Simulation summary

When an O atom (bonded to 1 In and 2 Zn; 3.90 Å from the defect) at interstitial H (charge -1; as H on metal; nearest metals Zn at 1.6 Å, In at 2.5 Å, Zn at 2.7 Å, Zn at 3.0 Å and In at 3.1 Å) in low-density a-InGaZnO4 (ρ = 4.75 g/cm³) is calculated with HSE06 on r2SCAN geometries (remark: such values missed their lab check; a learned potential made the glass; usually not the lowest form at this charge; includes a lasting rearrangement of the glass), the ¹⁷O quadrupolar coupling constant C_Q is 5.91 MHz.